FeGaCrO4 in P4122 by DFT (r2SCAN) (remark: the magnetic order is undecided) -> net magnetic moment 0.1 μB per atom
Li$_{2}$MoO$_{4}$ in No. 122 by r2SCAN+U -> net magnetic moment 0.0 μB per atom